Calculated properties

Formula  Space group  Case  Theory  Remark  Result
Ga2ZrSn4O13  P2/m  -  HSE06  -  V/N 12.0 Å3/atom
monoclinic Bi₂₃AuAl₈O₄₈ (bismuth gold aluminum oxide)  Pm  -  r²SCANh  -  calculated band gap with SOC 2.61 eV; ρ_calc 8.24 g/cm3; energy relative to the most stable decomposition products 95 meV/atom
cubic intermetallic HfSn  P2₁3  -  r²SCAN  -  ρ_calc 10.99 g/cm3; energy relative to the most stable decomposition products 98 meV/atom; cohesive energy per atom 5.11 eV atom⁻¹; DOS at the Fermi level 0.86 per eV per atom
tetragonal Ba₂Sc₂O₅ (barium scandium oxide)  P4/mbm  -  HSE06  -  calculated smallest direct band-gap energy Eg,dir 4.00 eV; calculated band gap with SOC 4.00 eV
Ge31TcTe8Se24  R3m  -  r²SCAN+rVV10  -  magnetization M 0.02 Bohr magnetons per atom
tetragonal MgAl₂GeAs₄  I4̄2m  -  r²SCAN+rVV10  -  ρ_calc 3.98 g/cm3; energy relative to the most stable decomposition products 13 meV/atom; cohesive energy per atom 3.67 eV atom⁻¹
triclinic Bi₂Hf₅Ti₁₇O₄₈ (bismuth hafnium titanium oxide)  P1  -  HSE06  -  V/N 10.9 Å3/atom
MnFeAl3Si  Amm2  interstitial H  r²SCAN  -  ΔV_rel(H_i) 7.7 Å3
antiperovskite La₃PbC  -  (211) facet  r²SCAN+rVV10  -  γ_surf 1.07 J/m^2
Na2ZnB2O5  P-1  -  HSE06  -  calculated smallest direct band-gap energy Eg,dir 5.52 eV
Cs2Ag2SiTe4  Ibam  Te vacancy  the study of a defect in DD-RSH-CAM (with r²SCAN+rVV10's lattice and size correction)  -  depth of the defect donor level below the conduction band edge (DD-RSH-CAM functional) 1.78 eV; energy distance from the anion vacancy's deepest charge transition level to the closer band edge with the DD-RSH-CAM hybrid functional 0.70 eV
tetragonal LaAc₂V₂N₆ (lanthanum actinium vanadium nitride)  I4/mmm  -  r²SCAN  -  shear modulus G 77 GPa; Young's modulus 198 GPa
cubic intermetallic Ni₆RuZn  Fm3̄m  -  r²SCAN  -  largest atom-resolved magnetic moment 1.44 μ_B; μ0M 0.68 T; absolute value of the spin polarization at EF 49 %; magnetic energy difference ΔE = E_other − EFM (lowest-energy other order) 37.4 meV per magnetic atom
hexagonal Pd₄VMo₇N₆ (palladium vanadium molybdenum nitride)  P6̄m2  -  r²SCAN  -  ρ_calc 9.82 g/cm3; energy relative to the most stable decomposition products 32 meV/atom; cohesive energy per atom 5.40 eV atom⁻¹; DOS at the Fermi level 0.52 per eV per atom
orthorhombic intermetallic Zr₆Ni₇Sn₆  C222  -  r²SCAN  the magnetic order is undecided  largest atom-resolved magnetic moment 0.09 μ_B; μ0M 0.00 T; absolute value of the spin polarization at EF 44 %; magnetic energy difference ΔE = E_other − EFM (lowest-energy other order) 1 meV per magnetic atom
monoclinic Ba₃MoO₆ (barium molybdenum oxide)  P2₁/c  -  r²SCAN  -  V/N 16.9 Å3/atom